pristine iridium (111) substrate, surface Ir atom (bonded to 9 Ir, and to Cl of the adsorbate; level with the adsorbate-free surface's top heavy atom; one of 5 alike) beside the adsorbed product of the step MoCl5 → MoCl4* + Cl*, adsorbed at a surface density of 0.98 × 10¹⁴ per cm² by r2SCAN ΔSCF on r2SCAN+rVV10 geometries (remark: its lab check passed, but had no case like this; the product may have lower forms) → Ir 4f7/2 core-level binding energy relative to E_F (calibrated against one experimental peak) 60.47 eV, iridium 4f7/2 core-electron binding energy shift (ΔCEBE) from the same level in the substrate -0.34 eV, initial-state contribution to the Ir 4f7/2 core-level shift relative to the substrate peak -0.32 eV, Ir 4f7/2 final-state shift vs. the substrate line -0.02 eV